Q: What does HSE12s give for the Zn$_{Ni}$ defect in CoNi$_{2}$Sn$_{4}$ in No. 166 (1 in every 8 substituted)?
A: The electronic DOS in a window of about ±0.4 eV centered on the Fermi energy is 0.376 states/eV per atom.

Q: What does DFT-PBEsol give for Pt$_{5}$Zn$_{2}$Al in No. 55?
A: The enthalpy of formation is -0.62 eV/atom.

Task: estimate the TASK result for the Cs$_{i}^{0}$ defect in CsCaN$_{3}$O$_{6}$ in No. 146 (44-atom host supercell).
Answer: net magnetic moment of the simulation cell (spin only) 1 μB and maximum spin magnetic moment on a single atom 0.110 μB

Q: What does DFT-PBEsol give for the (100) face of HfGeTe in No. 129 (film 7.7 angstroms in thickness)?
A: The mean nearest-neighbour distance is 2.773 Å, the separation of the film's two opposite outermost atomic planes is 6.234 Å and the separation of the closest pair of atoms is 2.657 Å.

Q: What does PET-MAD-S 1.6 (machine-learned potential) give for the (110) face of NH$_{4}$At in No. 215 (film 12.3 angstroms in thickness)?
A: The surface energy γ is 0.14 J/m2.

Task: estimate the SG4 result for the (100) face of PdNiSn in No. 11 (film 7.7 angstroms in thickness).
Answer: E$_{vac}$ − E$_{F}$ 4.34 eV

Task: estimate the r2SCAN+rVV10 result for Ta$_{2}$Mo$_{2}$Se$_{5}$Te$_{3}$ in No. 1.
Answer: lattice parameter a 3.475 Å, cell length b 6.021 Å and unit-cell parameter c 13.86 Å

Task: estimate the r2SCAN+D3(BJ) result for GaGeTe$_{3}$ in No. 162.
Answer: atomic volume 29.9 Å³/atom

Task: estimate the DFT-PBEsol result for a thin film exposing the (11$\bar{2}$0) face of Ga$_{4}$BP$_{4}$Sb (ca. 8 Å thick, in the ordered crystal's own setting, outermost P sites occupied by N).
Answer: computed bandgap energy 0.49 eV

Q: What does EV93 give for the (010) face of WV$_{2}$IrO$_{8}$ in No. 44 (film 9.9 angstroms in thickness)?
A: The electronic DOS in a window of about ±0.2 eV centered on the Fermi energy is 0.330 states/eV per atom, the electron spin polarization in an energy window around E$_{F}$ is 99.57 % and the maximum spin magnetic moment on a single atom is 1.288 μB.

When Si0.5Ge0.5 (alloy, amorphous) is measured, the optical gap is 1.45 eV (film, hydrogenated a-Si,Ge:H, about 50 at.% Ge, glow discharge, Tauc plot).
Task: estimate the HSE06@PBE result for the (0001) face of SiGe in No. 187 (H-terminated 6.4 Å slab).
Answer: computed bandgap energy 1.65 eV

Q: What does vdW-DF-cx give for the P$_{Sb}$ defect in a sheet of GeSbTe$_{3}$ (1 in every 8 substituted) (remark: doubtful: it includes the strain energy of another functional's geometry)?
A: The energy of substitution is 0.70 eV.

Q: What does DFT-HSE06 give for the (100) face of CoIn$_{2}$ in No. 70 (film 7.7 angstroms in thickness) (remark: doubtful)?
A: The electron spin polarization in an energy window around E$_{F}$ is 10.14 %.

Q: What does HISS give for the (100) surface of ZrTiSn in I4/mmm (4.0 Å film)?
A: The computed bandgap energy is 0.00 eV.

Q: What does vdW-DF3-opt1 give for the (11$\bar{2}$0) face of BaCaCu$_{2}$Si$_{2}$ in No. 164 (film 6.1 angstroms in thickness)?
A: The E$_{vac}$ − E$_{F}$ is 3.21 eV.

Task: estimate the DFT-HSE06 result for Mg$_{2}$CoCu$_{3}$O$_{6}$ in No. 6 (remark: doubtful: it includes the strain energy of another functional's geometry).
Answer: ΔH$_{mix}$ relative to MgCu$_{2}$O$_{3}$ (Pmmn) and MgCo$_{2}$O$_{3}$ (Pmmn) -121.0 meV atom⁻¹

Q: What does DFT-r2SCAN give for the (110) face of CrPt$_{5}$ in No. 123 (film 7.7 angstroms in thickness)?
A: The electronic DOS in a window of about ±0.2 eV centered on the Fermi energy is 1.087 states/eV per atom, the electron spin polarization in an energy window around E$_{F}$ is 33.66 % and the maximum spin magnetic moment on a single atom is 3.760 μB.

Q: What does r2SCAN+rVV10 give for the Pb$_{In}$ defect in CaYAgIn in No. 216 (1 in every 8 substituted)?
A: The energy of substitution is -0.42 eV.

Q: What does DFT (LDA) give for the Pb$_{i}^{0}$ defect in PbO in No. 87 (Pb-rich limit, 24-atom supercell) (remark: doubtful: it includes the strain energy of another functional's geometry)?
A: The defect formation enthalpy ΔH$_{f}$ is 1.05 eV.

Task: estimate the DFT-HSE06 result for MoMn$_{2}$B$_{4}$ in No. 71.
Answer: computed bandgap energy 0.00 eV

Q: What does DFT-r2SCAN give for the Al$_{Zn}^{0}$ defect (site 1 of 2) in BaZn$_{2}$Al in No. 160 (32-atom simulation cell, with respect to the elemental phases)?
A: The defect formation enthalpy ΔH$_{f}$ is 0.02 eV.

Q: What does N12 give for the (110) face of Sr$_{3}$MgIn$_{2}$ in No. 123 (film 11.5 angstroms in thickness)?
A: The computed bandgap energy is 0.00 eV.

Q: What does DFT-HSE06 give for the (100) face of Fe$_{2}$Ge in No. 139 (film 7.6 angstroms in thickness)?
A: The E$_{vac}$ − E$_{F}$ is 3.82 eV.

Q: What does EAM (force field) give for the (100) face of Ag$_{8}$Cu in No. 12 (film 8.7 angstroms in thickness)?
A: The surface energy γ is 0.99 J/m2.